Calculated properties

[r2SCAN+SOC] TaPd (P4/mmm), (110) surface, 9.8 Å film: γ_surf = 2.5 J/m^2
[HSE06] Rb2CdF2Cl2(100) surface (I4/mmm), 11.4 Å film: γ_surf = 0.3 J/m^2
[MS-B86bl] ordered CoSn0.5Ge0.5(010) surface (P21/c), 9.4 Å film (remark: doubtful: it includes the strain energy of another functional's geometry): γ_surf = 1.6 J/m^2
[rSCAN] Rb2PdH2(110) surface (I4/mmm), 9.0 Å film (remark: doubtful: it includes the strain energy of another functional's geometry): γ_surf = 0.2 J/m^2